First-principles data

At the rev-vdW-DF2 level, an ordered monolayer of the phosphonic acid C8H19O3P (R-PO(OH)2 → RPO3* + H2, R = octyl) on bare Cu(111) surface (1-molecule cell, 4.55 molecules/nm²) (remark: this kind of calculation missed its lab check; such changes were mostly too negative) shows a work function difference (coated minus uncoated) of -1.18 eV.